With r²SCAN+rVV10//rev-vdW-DF2, we obtain for the dissociation of SiH3OC(CH3)(CHC(CH3)(O))* into acac* and SiH3* on Si-terminated PtSi(011) (b < a < c setting) (acac: acetylacetonate) (remark: the same calculation in rev-vdW-DF2 missed its lab check; a lower, chelated state may have been missed; the saddle is mainly another motion than the bond's breaking) an activation barrier from the adsorbed reactant of 1.28 eV.

With PBEsol on HSE06 geometries, we obtain for N on C's site next to a vacancy of Si in 4H-SiC (P63mc) (4H polytype, charge 0, spin 3/2, on the hexagonal site of C and the quasi-cubic site of Si, about Cs symmetry) (remark: a state with opposed spins is lower; not HSE06's ground state) a net spin on all the C atoms of 2.68 electrons, a net spin on all the N atoms of 0.07 electrons and a net spin on all the Si atoms of 0.24 electrons.

Calculations on the model's only O atom bonded to four Zn in the amorphous InGaZn4O7 in a stack of a-HfO2 on a-InGaZn4O7 with PBEsol on HSE06 geometries (remark: atoms' shifts narrowly missed their lab check; one small model of the interface) yield an initial-state O 1s binding-energy shift (relative to the mean line inside the amorphous InGaZn4O7) of 0.00 eV.

Calculations on the first transition state in the aqueous oxidation of the Si-H bond of Si(SiH3)2F-H (a cluster model of silicon) by H2O2 (3 further explicit waters, etchant at 1 mol/L, multistep oxidation; at this point: Si-O forms and H transfer) with ωB97M-V/SMD//B3LYP-D4 yield a Si-H Wiberg bond order (bond to the leaving group) of 0.91, an intrinsic atomic orbital charge on the central Si of 0.75 e, an intrinsic atomic orbital charge on the leaving H of -0.17 e and a Si-O Wiberg bond order (forming bond) of 0.36.

Calculations on the reaction cod* + O* → cyclo[CH2CH2CHCHCH2CHCHCH]* + OH* on Cu(111) (cod: 1,5-cyclooctadiene) with optB88-vdW//rev-vdW-DF2 (remark: not checked against measurements) yield a reaction energy (each species adsorbed separately) of -0.03 eV.

With r2SCAN meta-GGA, we obtain for a nearest-neighbor F_O–H_i pair in ordered Hf0.5Zr0.5O2 (Pc) (polar orthorhombic phase, Hf and Zr in alternate (001) planes, charge 0, at a 3-fold site of O, C1 symmetry, local vibrational mode: the 2nd highest of 3) a share of the mode's kinetic energy (on the defect's H) of 0.95.

Calculations on the AlH3⁺ + CO + 2e⁻ channel in electron ionization of gas-phase AlH3(CO) with r²SCAN-D4//ωB97X-D3(BJ) (remark: not checked against measurements) yield a thermochemical threshold energy at 0 K of 10.73 eV.

With r²SCAN + T-matrix and Boltzmann transport, we obtain for the O_i defect in zincblende AsGa (F-43m) (defects of charge -2, ignoring scattering from mobile carriers) (remark: this method missed its lab check on dopants that give free carriers; the defect's scattering is probably a little low) a lattice thermal conductivity at 300 K (1e17 defects/cm³) of 42.5 W/(m K), a lattice thermal conductivity at 300 K (1e18 defects/cm³) of 42.0 W/(m K), a lattice thermal conductivity at 300 K (1e19 defects/cm³) of 37.9 W/(m K), a lattice thermal conductivity at 300 K (1e20 defects/cm³) of 22.8 W/(m K) and a lattice thermal conductivity at 300 K (1e21 defects/cm³) of 9.07 W/(m K).